Calculated properties

At the hybrid DFT (HSE06) level, a Si atom (bonded to 4 N at 1.70 to 1.78 Å; 3.4 Å from the defect's centre; 3.2 Å into the amorphous Si3N4 from the interface at the N face (000-1) of Al0.25Ga0.75N) at an N vacancy (charge +1; 4.0 Å into the amorphous Si3N4 from the interface at the N face (000-1) of Al0.25Ga0.75N) in a stack of Si$_3$N$_4$ on polar Al$_{0.25}$Ga$_{0.75}$N surfaces (remark: one small model of the interface) shows an intrinsic-atomic-orbital (IAO) charge of Si (ground state) of 1.45 e.
At the PBE0-D3(BJ) on r2SCAN+rVV10 geometries level, the reaction B-C + CH3OH → B-OCH3 + H-C of one molecule with one B-C bond in non-crystalline SiBCN with 8 atom % H (represented by Si$_{28}$B$_{24}$N$_{54}$C$_8$H$_{10}$) (at one 1.55 Å bond picked as typical, with the attacked B bonded to 2 N and 1 C, and the leaving C to 2 B and 2 Si at angles of 99°, 111° and 118° to the bond) (remark: not checked against measurements; the glass is a bond-switching model; this glass's gap and easiest reactions may be those of defects) shows an energy of the molecule beside the bond before it reacts (relative to the free gas and the empty glass) of -0.75 eV.
According to ωB97M-V//ωB97X-D3(BJ), the protolytic elimination of HBr from TaBr$_4$Cl + HCl to form TaBr$_3$Cl$_2$ in the gas phase (remark: this method missed its lab check on transition metals' reaction enthalpies) has a reaction enthalpy at 298 K of -5.2 kJ/mol, a Gibbs energy of reaction at 100 °C and 1 bar of -4.2 kJ/mol, a Gibbs energy of reaction at 200 °C and 1 bar of -4.1 kJ/mol, a Gibbs energy of reaction at 300 °C and 1 bar of -4.0 kJ/mol and a Gibbs energy of reaction at 400 °C and 1 bar of -4.0 kJ/mol.
According to a mean-field microkinetic model on RPBE//rev-vdW-DF2 (worse than guessing on published processes), thermal atomic layer deposition of TiSi$_2$ from Ti(CH$_3$)Cl$_3$ followed by SiCl$_4$ and then H$_2$ on the Si/Ti-terminated (131) surface of C54-TiSi$_2$ (indexed with a < b < c) (doses: 10 Pa for 2 s then 100 Pa for 10 s then 100 Pa for 10 s, with 5 s purges) (remark: this model missed its lab check; growth from the precursor alone may be false; the model has no sink for the precursor's carbon, so any that stays limits growth; saturation is unsure, as dense layers rebuild the surface; no growth of TiSi2, with solid TiC favoured; that may be false, as this functional puts deposition too far uphill) has a net Si growth per cycle (200 °C) of 0.00 atoms/nm² and a net Ti growth per cycle (200 °C) of 0.00 atoms/nm².
According to DFT (r2SCAN), a Ga atom (bonded to 5 O; 3.04 Å from the defect) at interstitial H (charge -1; as a hydroxyl; nearest metals Ga at 2.4 Å, Zn at 2.7 Å, Ga at 2.8 Å, Ga at 3.0 Å and Ga at 3.0 Å) in Ga-Zn-O in the amorphous phase (Ga:Zn at. ratio 2:1) (remark: such values missed their lab check; a learned potential made the glass; metals trap two of the electrons) has a quadrupole coupling C_Q of ⁷¹Ga of -11.8 MHz and a field-gradient asymmetry η of 0.85.
According to r2SCAN+rVV10, the Zn_n cluster (n = 2) adsorbed on a 1T-phase HfS$_2$ monolayer (lowest form found, unreacted with the surface) (remark: this method missed its lab check) has a binding energy per atom against isolated adatoms (positive if bound) of 0.22 eV, an energy to detach one atom as an isolated adatom of 0.43 eV, an energy per atom relative to the bulk metal of 1.29 eV and a binding energy per atom against free atoms (positive if bound) of 0.40 eV.
According to binary-encounter-Bethe (BEB) theory on Hartree-Fock orbitals with an ωB97M-V threshold, gaseous GaHF2 (name: difluorohydridogallium) (remark: this method missed its lab check) has a peak total electron-impact ionization cross section of 4.86 Å².
At the DFT (r2SCAN) level, an O atom (bonded to 1 In and 2 Ga; 3.74 Å from the defect) at interstitial H (charge +1; as a hydroxyl; nearest metals Ga at 2.4 Å, Ga at 2.5 Å, Ga at 2.6 Å, In at 2.8 Å and Ga at 2.8 Å) in In-Ga-O in the amorphous phase (In:Ga at. ratio 1:5) (remark: not checked against measurements; a learned potential made the glass; without the cell's charged background, about 0.2 eV higher per unit of positive charge; with the core hole its sign may differ) shows an initial-state O 1s binding-energy shift (relative to its element's mean in the defect-free film) of 0.14 eV and an initial-state O 1s binding-energy shift (relative to the same atom without the defect) of 0.19 eV.
According to PBE0-D3(BJ)//ωB97X-D3(BJ), the gas-phase insertion Si(CH3)3(N(CH3)2) + SiHCl → CH3N(CH3)Si(CH3)2SiHClCH3 has a reaction enthalpy at 298 K of -207.5 kJ/mol.
At the G0W0@ωB97X-D3(BJ)//ωB97X-D3(BJ) level, gaseous Pt(OH)(dmap) (name: (1-dimethylamino-2-propoxo)(hydroxo)platinum) (remark: not checked against measurements) shows a binding energy of occupied level 7 (counted from the highest, with levels of like energy grouped) of 11.9 eV, a binding energy of occupied level 8 (counted from the highest, with levels of like energy grouped) of 12.8 eV, a binding energy of occupied level 9 (counted from the highest, with levels of like energy grouped) of 13.3 eV, a binding energy of occupied level 10 (counted from the highest, with levels of like energy grouped) of 13.8 eV, a binding energy of occupied level 11 (counted from the highest, with levels of like energy grouped) of 14.2 eV and a binding energy of occupied level 12 (counted from the highest, with levels of like energy grouped) of 14.7 eV.
According to RPBE, Co diffusion along the Σ7 (0001) twist grain boundary in hcp Ru (remark: the same calculation in r2SCAN missed its lab check) has an activation energy including any defect formation (along [3-1-20]) of 3.25 eV, an activation energy including any defect formation (along [-15-40]) of 3.25 eV, an activation energy in the easiest direction minus the bulk's of -1.33 eV and an activation energy in the easiest direction minus the bulk's, plus the segregation energy of -1.53 eV.
At the rev-vdW-DF2 level, the band of the O-H stretch of hydrogen-bonded OH bonded to two Zn (one mode per cell) at the reacting site after the step O-H* + WF6 → O-WF5* + HF on amorphous InGaZnO$_4$ surface with 6.9 OH groups per nm² (1.2 nm² cell) (remark: one small patch, and a learned potential made the glass; the product may have lower forms) shows a mean length of the stretching bonds of 0.979 Å.
At the ωB97X-D3(BJ) level, the transition state of the gas-phase oxidative addition IrH(PF3)3 + Si2H6 → IrH(SiH3)2(PF3)3 (singlet path) shows a magnitude of the imaginary frequency of 88 cm-1 and a total Hirshfeld charge on the first reactant's atoms of 0.06 e.
At the rev-vdW-DF2 level, the elementary step Ir(CH$_2$CHCH$_2$)(CH$_2$CHCH)* + * → Ir(CH$_2$CHCH$_2$)* + CH$_2$CHCH* on Ir(100) (remark: this method puts whole depositions too far uphill) shows a reaction energy (each species adsorbed separately) of -0.19 eV.
According to DFT (PBEsol), Sc/W co-doped orthorhombic Pbcn HfO$_2$ with 12.5% Sc and 6.25% W on the cation sites (stress-free, one quasi-random Hf26Sc4W2O64 cell) (remark: not checked against measurements) has an energy relative to the polar Pca21 phase of 30.1 meV per formula unit.
At the r2SCAN-D4/SMD//B3LYP-D4 level, acid hydrolysis of the Ti–O bond in the TiO$_2$ cluster model Ti(OH)$_2$F-OTi(OH)$_3$ by aqueous H$_3$O⁺ (3 further explicit waters, etchant at 1 mol/L, hydrolysis) (remark: this method missed its lab check; the change with temperature is unreliable; the metal has fewer neighbors than in many solids, so may react far more easily than its film; the metal may hold too few waters; ωB97M-V's barriers on metals are below measured ones; forms with a further bridge, which can be much lower, were left out) shows a log10 of the Eyring rate per bond in s⁻¹ (80 °C, 1 mol/L of etchant) of 4.7 and a log10 of the Eyring rate per bond in s⁻¹ (160 °C, 1 mol/L of etchant) of 6.2.
At the r2SCAN with half a core hole level, an O atom (neighbours In at 2.13 Å (which has 5 O), In at 2.22 Å (5 O), In at 2.25 Å (5 O), In at 2.31 Å (6 O); 2.76 Å from the defect) at an O vacancy (charge +2; the missing O was bonded to 3 In; nearest metals In at 2.2 Å, In at 2.2 Å, In at 2.8 Å, In at 3.3 Å and In at 3.6 Å) in In-Zn-O in the amorphous phase (In:Zn at. ratio 2:1) (1 eV broadening, energy scale calibrated to ZnO's measured peak) (remark: not checked against measurements; a learned potential made the glass; includes a lasting rearrangement of the glass) shows a peak cross-section of the O K-edge absorption (1st of 3 peaks) of 1.57 Mb, a peak cross-section of the O K-edge absorption (2nd of 3 peaks) of 0.69 Mb and a peak cross-section of the O K-edge absorption (3rd of 3 peaks) of 0.62 Mb.
At the ωB97X-D3(BJ) level, a reaction intermediate of WO2Cl2 + AlH(CH3)2 → WH(O)2Cl + Al(CH3)2Cl (ligand exchange, gas phase) (2S+1 = 1, both reactant-side and product-side bonds present) shows a W-Cl distance (bond that the reaction breaks) of 2.51 Å, a W-Cl Mayer bond order (bond that the reaction breaks) of 0.52, a Al-H distance (bond that the reaction breaks) of 1.74 Å, a Al-H Mayer bond order (bond that the reaction breaks) of 0.39, a W-H distance (bond that the reaction forms) of 1.81 Å and a W-H Mayer bond order (bond that the reaction forms) of 0.51.
At the DFT (r2SCAN) level, a Ga atom (bonded to 5 O; 2.72 Å from the defect) at interstitial H (charge -1; as H on metal; nearest metals In at 1.8 Å, Ga at 2.2 Å, Ga at 2.5 Å, Ga at 2.7 Å and In at 2.8 Å) in amorphous indium gallium zinc oxide with an atomic ratio of In:Ga:Zn = 1:4:1 (remark: such values missed their lab check; a learned potential made the glass; usually not the lowest form at this charge; includes a lasting rearrangement of the glass) shows a quadrupole coupling C_Q of ⁷¹Ga of -8.6 MHz and a field-gradient asymmetry η of 0.12.
According to r2SCAN+rVV10, an extra hydrogen atom in an interstitial position near the boundary between HfO$_2$ (amorphous) and WSe$_2$ (monolayer) (0.4 Å into the monolayer WSe2 from interface 2, bonded to 1 O at charge +1, bonded to 1 Hf at charge -1) (remark: one site in one model; a metastable level in HSE06; the same calculation in HSE06 missed its lab check) has a transition level above valence band of monolayer WSe2 (0/-1) of 0.50 eV.
At the hybrid DFT (HSE06) level, a substitutional Ag impurity at the Hf site ($\mathrm{Ag_{Hf}}$) in HfZrO$_4$ [#7] (net spin 1 μB at charge -2 and 0 μB at charge -3) (remark: the host also self-traps holes; such energies were too low in their lab check) shows a vertical emission energy if radiative (hole capture at charge -3) of 1.73 eV and a vertical photoionization energy (hole release from charge -2) of 3.87 eV.
According to HSE06 on r2SCAN geometries, an O atom (bonded to 3 Ga; 3.51 Å from the defect) at an O vacancy holding one H (charge -1; as H on metal; the missing O was bonded to 3 Ga; nearest metals Ga at 1.4 Å, Ga at 1.5 Å, Ga at 2.6 Å, Ga at 2.8 Å and Ga at 3.4 Å) in amorphous form of Ga$_2$O$_3$ (remark: such values missed their lab check; a learned potential made the glass; the structure isn't a minimum in HSE06; metals trap two of the electrons) has a quadrupole coupling C_Q of ¹⁷O of 6.01 MHz.
At the HSE06-D3(BJ)//r2SCAN+rVV10 level, the etch step H2O2(g) → H2O (near the surface, with no covalent bond to it) + O (on the site's neighbour Si and a further Si), with the surface's Si-Si parted (the first reaction of H2O2 near the Ge-Si back bond of (*Ge)(*Si)(*SiH)GeH) on H-terminated Si$_{0.5}$Ge$_{0.5}$(100)-(2×1) with one H per dimer atom (near the site: one Si that starts bonded to Si at 2.34, Si at 2.36, Si at 2.39 and Ge at 2.40 Å, 1.22 nm² cell) (remark: its k-points omit Γ, so the gap may be too wide; one random arrangement of the alloy) shows a calculated gap of the thin slab with its surface states (before the step) of 2.07 eV, a highest occupied level of the slab (before the step, relative to vacuum) of -5.26 eV, a lowest unoccupied level of the slab (before the step, relative to vacuum) of -3.19 eV, a calculated gap of the thin slab with its surface states (at the transition state) of 1.45 eV and a calculated gap of the thin slab with its surface states (with the products adsorbed) of 2.18 eV.
According to r2SCAN molecular dynamics, the recoil ejection of F from the surface of (100) germanium substrate, originally bare with buckled dimers in a p(2×2) pattern, that has taken up 1.6 × 10¹⁴ F atoms cm⁻² (kick along the outward normal to the F atom, which has 1 F-Ge bond to the surface and is outermost, 1.28 nm² cell at 0 K, one trajectory after a recoil of 5.173 eV) has a greatest force pulling the F back of 3.19 eV/Å, a rise of the F at the greatest force of 0.45 Å, an angle of its flight from the normal (as the F comes clear) of 11 degrees, a kinetic energy of its lateral motion (as the F comes clear) of 0.03 eV, a kinetic energy of the slab (as the F comes clear) of 0.11 eV and a largest displacement in the slab (as the F comes clear) of 0.31 Å.
According to HSE06 on r2SCAN geometries, magnesium replacing silicon at the carbon-core 30° Shockley partial basal dislocation in SiC [#186] (4H polytype, Burgers vector 1/3⟨1-100⟩, line along ⟨11-20⟩, glide plane (0001), core structure: glide set, with its core atoms paired along the line, one defect per 12.3 Å of line) (remark: not checked against measurements) has a transition level above the bulk valence band (-1/-2, in the bulk) of 1.15 eV.
At the r2SCAN+rVV10 level, the reaction SiMe3(NHSiMe3) → SiMe3* + NHSiMe3* (dissociative adsorption) on clean Si(100) p(2×2) with buckled dimers (1.18 nm² cell) (remark: its k-points omit Γ, so the gap may be too wide) shows a highest occupied level of the slab (before the step, relative to vacuum) of -5.35 eV and a lowest unoccupied level of the slab (before the step, relative to vacuum) of -4.90 eV.
According to DD-r2SCAN, a substitutional Ti impurity at the Cd site ($\mathrm{Ti_{Cd}}$) in zinc blende CdTe (in its lowest form at each charge) (remark: not checked against measurements) has a transition level above valence band (+1/0) of 0.80 eV, a pressure coefficient of the transition level's height above the valence band (+1/0) of -5 meV/GPa and a pressure coefficient of the transition level's depth below the conduction band (+1/0) of 89 meV/GPa.
At the r2SCAN on HSE06 geometries level, a defect pair of a substitutional Mg impurity at the Ga site and a vacancy on the As sublattice ($\mathrm{Mg_{Ga}}$–$\mathrm{V_{As}}$) in cubic GaAs (charge +1, spin 1/2, about C3v symmetry, nucleus: Ga with 4 As at 2.46 to 2.48 Å, 3.82 Å from the atom with the most spin, mean of 6 alike) (remark: this charge is never the stable one; not fully relaxed) shows a net spin on the atom (in its Voronoi cell) of 0.008 electrons.
At the DD-PBE0 on HSE06 geometries level, a defect pair of a substitutional Ti impurity at the Mg site and a vacancy on the O sublattice ($\mathrm{Ti_{Mg}}$–$\mathrm{V_{O}}$) in periclase (MgO) (charge +1, spin 1/2, about C2v symmetry, nucleus: O with 1 Ti at 2.01 Å and 5 Mg at 2.14 to 2.22 Å, 2.01 Å from the atom with the most spin, mean of 2 alike) shows an isotropic ¹⁷O hyperfine coupling a of 3.51 MHz, an axial ¹⁷O hyperfine coupling b (A∥ = a + 2b) of -0.41 MHz, a quadrupole coupling eQVzz/h of ¹⁷O of -0.41 MHz and a net spin on the atom (in its Voronoi cell) of -0.005 electrons.
At the r2SCAN+rVV10 level, an adjacent Nb-on-Mo and C-on-S substitution pair in suspended monolayer 2H-MoS$_2$ (remark: such values missed their lab check) shows a transition level above valence band (+1/0) of -0.12 eV, a transition level below conduction band (+1/0) of 1.89 eV, a transition level relative to the vacuum level (+1/0) of -6.28 eV, a transition level above valence band (0/-1) of 0.70 eV, a transition level below conduction band (0/-1) of 1.07 eV and a transition level relative to the vacuum level (0/-1) of -5.46 eV.
According to PBE0-D3(BJ)/SMD//B3LYP-D4 with no outer waters and a literature proton hydration energy, the reaction [Bi(NO$_3$)(H$_2$O)$_7$]²⁺ ⇌ [Bi(NO$_3$)(OH)(H$_2$O)$_5$]⁺ + H$_2$O + H⁺ in aqueous solution (ligand, in any protonation state: nitrate) (remark: the same calculation in ωB97M-V/SMD missed its lab check; the method's mean absolute error on like measurements is 4.1 log units) has a pKa at 25 °C of 0.7.
According to PBE0-D3(BJ)/SMD//B3LYP-D4, the aqueous oxidation of the Si-Si bond of SiH2F-SiH3 (a cluster model of silicon) by H2O2 with HF (3 further explicit waters, etchant at 1 mol/L, its parts already together, one-step oxidation) (remark: this method missed its lab check) has a Gibbs energy of the reactant complex relative to the separated reactants (25 °C) of 23.2 kJ/mol, a Gibbs energy of the transition state relative to the separated reactants (3 Si-O bonds form, Si-Si breaks, O-O breaks and 4 H transfers, 25 °C) of 67.4 kJ/mol and a Gibbs energy of the product complex relative to the separated reactants (25 °C) of -496.5 kJ/mol.